Calculated properties

formula & case & method & remark & result \\
\hline
the reaction Mo((CH3)3CN)2(N(CH3)2)2* → Mo((CH3)3CN)(N(CH3)2)2* + (CH3)3CN* on Mo(321) precovered with 1.8 (CH3)3CN per nm² & 1.67 nm² cell & harmonic transition-state theory on RPBE//rev-vdW-DF2 & it may split as it lands; may be too fast, as any rise to the separated fragments isn't counted; the reactant is unbound in this method, so this means little & log₁₀ of the forward rate constant k_f (s⁻¹) at 200 °C -2.7; log₁₀ of the forward rate constant k_f (s⁻¹) at 300 °C -0.2; log₁₀ of the forward rate constant k_f (s⁻¹) at 400 °C 1.6 \\
reaction Ti(CH3)Cl3* + Si* → Ti(CH3)Cl2* + SiCl* on Si-terminated C54-TiSi2(111) precovered with 8.8 Si per nm² & slab area 1.36 × 10⁻¹⁴ cm² per cell & harmonic transition-state theory on optB88-vdW//rev-vdW-DF2 & the same calculation in rev-vdW-DF2 missed its lab check on clean surfaces' barriers; the barrier may be too low, as DFT didn't follow the whole path; DFT didn't follow the whole path; may be too fast, as any rise to the separated fragments isn't counted & log10 of the forward rate constant in site⁻¹ s⁻¹ at 200 °C and unit coverages 8.7; log10 of the forward rate constant in site⁻¹ s⁻¹ at 300 °C and unit coverages 9.3; log10 of the forward rate constant in site⁻¹ s⁻¹ at 400 °C and unit coverages 9.8 \\
AlHI2* → AlI2* + H* on the Al-terminated NiAl(100) surface & - & harmonic transition-state theory on RPBE//rev-vdW-DF2 & - & log₁₀ of the forward rate constant k_f (s⁻¹) at 200 °C 11.1; log₁₀ of the forward rate constant k_f (s⁻¹) at 300 °C 11.4; log₁₀ of the forward rate constant k_f (s⁻¹) at 400 °C 11.6; reactive sticking coefficient at 300 °C (log10) 0.0 \\
N2O* → N2* + O* on Ir(111) with 1.9 hfac ligands per nm² preadsorbed & 1.61 nm² cell, hfac: hexafluoroacetylacetonate & harmonic transition-state theory on rev-vdW-DF2 & this method missed its lab check on clean surfaces' barriers & log₁₀ of the forward rate constant k_f (s⁻¹) at 200 °C 12.9; log₁₀ of the forward rate constant k_f (s⁻¹) at 300 °C 13.0; log₁₀ of the forward rate constant k_f (s⁻¹) at 400 °C 13.1; log10 of the reverse rate constant in s⁻¹ at 300 °C, per site at unit coverages -6.0; common logarithm of the reaction probability per surface collision from the gas phase at 300 °C, layer blocking not included -0.2 \\
bond scission in CH4* yielding CH3* + H* on Si-terminated NbSi2(10-12) after adsorption of an additional 15.6 Si atoms nm⁻² & slab area 1.53 × 10⁻¹⁴ cm² per cell & harmonic transition-state theory on rev-vdW-DF2 & this method missed its lab check on clean surfaces' barriers; an adsorbed state may be short-lived; the layer has a lower arrangement that the search missed; the layer is metastable; may be too fast, as any rise to the separated fragments isn't counted & log₁₀ of the forward rate constant k_f (s⁻¹) at 200 °C -8.8; log₁₀ of the forward rate constant k_f (s⁻¹) at 300 °C -5.5; log₁₀ of the forward rate constant k_f (s⁻¹) at 400 °C -3.1 \\
reaction Al(N(CH3)2)2(acac)* → Al(N(CH3)2)2* + acac* on Al-terminated Ni2Al3(10-11) & acac: acetylacetonate & harmonic transition-state theory on RPBE//rev-vdW-DF2 & the saddle has no imaginary mode on a rigid slab & log₁₀ of the forward rate constant k_f (s⁻¹) at 200 °C 3.6; log₁₀ of the forward rate constant k_f (s⁻¹) at 300 °C 5.3; log₁₀ of the forward rate constant k_f (s⁻¹) at 400 °C 6.5; log10 of the reverse rate constant in s⁻¹ at 300 °C, per site at unit coverages 6.4; reactive sticking coefficient at 300 °C (log10) -6.3 \\
the reaction Al(C2H5)3* + CuCl* → Al(C2H5)3Cl* + Cu* on Al/Cu-terminated θ-CuAl2(101) & - & harmonic transition-state theory on rev-vdW-DF2 & this method missed its lab check on barriers; the path's real top is probably higher; only an estimate, as no saddle converged & log10 of the forward rate constant in site⁻¹ s⁻¹ at 200 °C and unit coverages 1.4; log10 of the forward rate constant in site⁻¹ s⁻¹ at 300 °C and unit coverages 3.2; log10 of the forward rate constant in site⁻¹ s⁻¹ at 400 °C and unit coverages 4.5; log10 of the reverse rate constant in s⁻¹ at 300 °C, per site at unit coverages 4.6 \\
HCOOH(ads) → CHOH(ads) + O(ads) on acetylacetonate-covered Rh(211) (1.7 ligands/nm²) & 1.78 nm² cell, acac: acetylacetonate & harmonic transition-state theory on RPBE//rev-vdW-DF2 & - & log₁₀ of the forward rate constant k_f (s⁻¹) at 200 °C 0.5; log₁₀ of the forward rate constant k_f (s⁻¹) at 300 °C 2.5; log₁₀ of the forward rate constant k_f (s⁻¹) at 400 °C 3.8; log10 of the reverse rate constant in s⁻¹ at 300 °C, per site at unit coverages 1.5 \\
the reaction SiH2I2* → SiHI2* + H* on Si-terminated CoSi2(111) precovered with 6.3 CH2CHCH2 per nm² & 1.12 nm² cell & harmonic transition-state theory on rev-vdW-DF2 & this method missed its lab check on clean surfaces' barriers; the surface itself rearranges; the layer rearranges into a higher form than its reference, and a lower one may exist; the search may have missed a lower arrangement of the layer; the barrier may be too low, as DFT didn't follow the whole path; may be too fast, as any rise to the separated fragments isn't counted & log₁₀ of the forward rate constant k_f (s⁻¹) at 200 °C -6.2; log₁₀ of the forward rate constant k_f (s⁻¹) at 300 °C -2.9; log₁₀ of the forward rate constant k_f (s⁻¹) at 400 °C -0.5; common logarithm of the reaction probability per surface collision from the gas phase at 300 °C, layer blocking not included -16.1 \\
reaction AlCpI* → Al(Cp)* + I* on Al/Ir-terminated IrAl(110) & - & harmonic transition-state theory on optB88-vdW//rev-vdW-DF2 & the same calculation in rev-vdW-DF2 missed its lab check on barriers; an adsorbate's ring lies on the surface, and has nearly left its metal; the saddle has no imaginary mode on a rigid slab; close to its periodic image, so may depend on the cell's size & log₁₀ of the forward rate constant k_f (s⁻¹) at 200 °C 4.9; log₁₀ of the forward rate constant k_f (s⁻¹) at 300 °C 6.2; log₁₀ of the forward rate constant k_f (s⁻¹) at 400 °C 7.1 \\
*CH3NCH2 → *CH2NCH2 + *H over Pt(111) & - & harmonic transition-state theory on r²SCAN+rVV10//rev-vdW-DF2 & the same calculation in rev-vdW-DF2 missed its lab check on barriers & log₁₀ of the forward rate constant k_f (s⁻¹) at 200 °C 6.3; log₁₀ of the forward rate constant k_f (s⁻¹) at 300 °C 7.5; log₁₀ of the forward rate constant k_f (s⁻¹) at 400 °C 8.4; log10 of the reverse rate constant in s⁻¹ at 300 °C, per site at unit coverages 5.7; reactive sticking coefficient at 300 °C (log10) 0.0 \\
Ni(CH2CHCH2)2* + H* → Ni(CH2CHCH2)* + CH3CHCH2* on NiSi(010) (axes b < a < c) with mixed Ni/Si termination & - & harmonic transition-state theory on rev-vdW-DF2 & this method missed its lab check on barriers; a much lower path may exist; only an estimate, as no saddle converged & log10 of the forward rate constant in site⁻¹ s⁻¹ at 200 °C and unit coverages -6.7; log10 of the forward rate constant in site⁻¹ s⁻¹ at 300 °C and unit coverages -3.0; log10 of the forward rate constant in site⁻¹ s⁻¹ at 400 °C and unit coverages -0.5; log10 of the reverse rate constant in s⁻¹ at 300 °C, per site at unit coverages -14.0 \\
reaction Ru(tmm)(CO)2* → Ru(tmm)(CO)* + CO* on Al/Ru-terminated RuAl(110) & tmm: trimethylenemethane & harmonic transition-state theory on optB88-vdW//rev-vdW-DF2 & the same calculation in rev-vdW-DF2 missed its lab check on barriers & log₁₀ of the forward rate constant k_f (s⁻¹) at 200 °C 10.6; log₁₀ of the forward rate constant k_f (s⁻¹) at 300 °C 11.0; log₁₀ of the forward rate constant k_f (s⁻¹) at 400 °C 11.3; log10 of the reverse rate constant in s⁻¹ at 300 °C, per site at unit coverages 6.5 \\
reaction HI* → H* + I* on Ru(0001) precovered with 3.1 Me-amd per nm² & 1.59 nm² cell, Me-amd: N,N'-dimethylacetamidinate & harmonic transition-state theory on r²SCAN+rVV10//rev-vdW-DF2 & the same calculation in rev-vdW-DF2 missed its lab check on clean surfaces' barriers; the saddle is mainly another motion than the bond's breaking & log₁₀ of the forward rate constant k_f (s⁻¹) at 200 °C 11.8; log₁₀ of the forward rate constant k_f (s⁻¹) at 300 °C 11.8; log₁₀ of the forward rate constant k_f (s⁻¹) at 400 °C 11.9; log10 of the reverse rate constant in s⁻¹ at 300 °C, per site at unit coverages -10.1 \\
reaction Zr(CH3CH(CH2)CH3)Cl3* → Zr(CH3C(CH2)CH3)Cl3* + H* on Al-terminated D023-ZrAl3(110) & - & harmonic transition-state theory on optB88-vdW//rev-vdW-DF2 & the same calculation in rev-vdW-DF2 missed its lab check on barriers; the barrier may be too low, as DFT didn't follow the whole path & log₁₀ of the forward rate constant k_f (s⁻¹) at 200 °C 9.0; log₁₀ of the forward rate constant k_f (s⁻¹) at 300 °C 9.8; log₁₀ of the forward rate constant k_f (s⁻¹) at 400 °C 10.3; log10 of the reverse rate constant in s⁻¹ at 300 °C, per site at unit coverages 9.0 \\
reaction Al(iPr-amd)(C2H5)* → Al(C2H5)* + iPr-amd* on Al/Cu-terminated η2-CuAl(001) (axes b < c < a) & iPr-amd: N,N'-diisopropylacetamidinate & harmonic transition-state theory on optB88-vdW//rev-vdW-DF2 & the same calculation in rev-vdW-DF2 missed its lab check on barriers; a much lower path may exist & log₁₀ of the forward rate constant k_f (s⁻¹) at 200 °C 0.9; log₁₀ of the forward rate constant k_f (s⁻¹) at 300 °C 3.4; log₁₀ of the forward rate constant k_f (s⁻¹) at 400 °C 5.1; log10 of the reverse rate constant in s⁻¹ at 300 °C, per site at unit coverages 4.3 \\
the reaction H2* → 2 H* on Al/Sc-terminated Al3Sc(111) precovered with 8.6 CH3 per nm² & 1.16 nm² cell & harmonic transition-state theory on RPBE//rev-vdW-DF2 & - & log₁₀ of the forward rate constant k_f (s⁻¹) at 200 °C 2.2; log₁₀ of the forward rate constant k_f (s⁻¹) at 300 °C 3.5; log₁₀ of the forward rate constant k_f (s⁻¹) at 400 °C 4.4; log10 of the reverse rate constant in s⁻¹ at 300 °C, per site at unit coverages 1.8; common logarithm of the reaction probability per surface collision from the gas phase at 300 °C, layer blocking not included -8.7 \\
surface reaction Si3H8_ad → SiH3SiHSiH3_ad + H_ad on Si-terminated WSi2(112) (tetragonal phase) in the presence of 6.4 coadsorbed Br per nm² & slab area 1.24 × 10⁻¹⁴ cm² per cell & harmonic transition-state theory on optB88-vdW//rev-vdW-DF2 & the same calculation in rev-vdW-DF2 missed its lab check on clean surfaces' barriers; the surface itself rearranges; the layer has a lower arrangement that the search missed; the layer rearranges into a higher form than its reference, and a lower one may exist & log₁₀ of the forward rate constant k_f (s⁻¹) at 200 °C -0.4; log₁₀ of the forward rate constant k_f (s⁻¹) at 300 °C 1.6; log₁₀ of the forward rate constant k_f (s⁻¹) at 400 °C 3.0 \\
CH3CHC* → CH2CHC* + H* on the Si-terminated Mo5Si3(110) surface & - & harmonic transition-state theory on r²SCAN+rVV10//rev-vdW-DF2 & the same calculation in rev-vdW-DF2 missed its lab check on barriers & log₁₀ of the forward rate constant k_f (s⁻¹) at 200 °C 1.3; log₁₀ of the forward rate constant k_f (s⁻¹) at 300 °C 3.3; log₁₀ of the forward rate constant k_f (s⁻¹) at 400 °C 4.8; log10 of the reverse rate constant in s⁻¹ at 300 °C, per site at unit coverages 2.8 \\
the reaction Sc(Me-amd)3* → Sc(Me-amd)2* + Me-amd* on Sc/Si-terminated ScSi(010) (axes c < a < b) & Me-amd: N,N'-dimethylacetamidinate & harmonic transition-state theory on rev-vdW-DF2 & this method missed its lab check on barriers; DFT didn't follow the whole path & log₁₀ of the forward rate constant k_f (s⁻¹) at 200 °C 3.3; log₁₀ of the forward rate constant k_f (s⁻¹) at 300 °C 4.8; log₁₀ of the forward rate constant k_f (s⁻¹) at 400 °C 5.9; log10 of the reverse rate constant in s⁻¹ at 300 °C, per site at unit coverages -3.4; reactive sticking coefficient at 300 °C (log10) 0.0 \\
C2H5 abstraction from adsorbed Al(C2H5)2(Cp), giving Al(C2H5)(Cp)* + C2H5*, on Al/Co-terminated CoAl(110) & - & harmonic transition-state theory on r²SCAN+rVV10//rev-vdW-DF2 & the same calculation in rev-vdW-DF2 missed its lab check on barriers; an adsorbate's ring lies on the surface, and has nearly left its metal; the program warned about an electronic state; the slab's lower magnetic state isn't used & log₁₀ of the forward rate constant k_f (s⁻¹) at 200 °C 13.0; log₁₀ of the forward rate constant k_f (s⁻¹) at 300 °C 12.9; log₁₀ of the forward rate constant k_f (s⁻¹) at 400 °C 12.9; log10 of the reverse rate constant in s⁻¹ at 300 °C, per site at unit coverages 8.2 \\
reaction Ti(Cp)* → Ti(cyclo[CCHCHCHCH])* + H* on Si/Ti-terminated Ti5Si3(0001) & - & harmonic transition-state theory on optB88-vdW//rev-vdW-DF2 & the same calculation in rev-vdW-DF2 missed its lab check on barriers & log₁₀ of the forward rate constant k_f (s⁻¹) at 200 °C 4.6; log₁₀ of the forward rate constant k_f (s⁻¹) at 300 °C 6.0; log₁₀ of the forward rate constant k_f (s⁻¹) at 400 °C 6.9 \\
reaction SiH2SiH2* → 2 SiH2* on Ni-terminated δ-Ni2Si(100) (axes b < a < c) precovered with 2.9 PF3 per nm² & slab area 1.05 × 10⁻¹⁴ cm² per cell & harmonic transition-state theory on rev-vdW-DF2 & this method missed its lab check on clean surfaces' barriers; the layer rearranges into a higher form than its reference, and a lower one may exist; an earlier saddle may be higher & log₁₀ of the forward rate constant k_f (s⁻¹) at 200 °C 2.9; log₁₀ of the forward rate constant k_f (s⁻¹) at 300 °C 4.7; log₁₀ of the forward rate constant k_f (s⁻¹) at 400 °C 6.0; log10 of the reverse rate constant in s⁻¹ at 300 °C, per site at unit coverages 5.8 \\
the reaction SiHF3* → SiHF2* + F* on Si-terminated HfSi(210) (axes b < c < a) & - & harmonic transition-state theory on rev-vdW-DF2 & this method missed its lab check on barriers & log₁₀ of the forward rate constant k_f (s⁻¹) at 200 °C 10.3; log₁₀ of the forward rate constant k_f (s⁻¹) at 300 °C 10.7; log₁₀ of the forward rate constant k_f (s⁻¹) at 400 °C 11.0; log10 of the reverse rate constant in s⁻¹ at 300 °C, per site at unit coverages 8.7; reactive sticking coefficient at 300 °C (log10) 0.0 \\
the reaction SiHC(CH3)(NCH3)2* → SiC(CH3)(NCH3)2* + H* on Ni(111) & - & harmonic transition-state theory on RPBE//rev-vdW-DF2 & the saddle is mainly another motion than the bond's breaking; further bonds break past the saddle & log₁₀ of the forward rate constant k_f (s⁻¹) at 200 °C 11.7; log₁₀ of the forward rate constant k_f (s⁻¹) at 300 °C 11.9; log₁₀ of the forward rate constant k_f (s⁻¹) at 400 °C 12.1; log10 of the reverse rate constant in s⁻¹ at 300 °C, per site at unit coverages 11.1 \\